DFT results

* As2LiSn2 in #166: phonons alone in r²SCAN, at 300 K mean free path of electrons at 300 K in r2SCAN 3.5 nm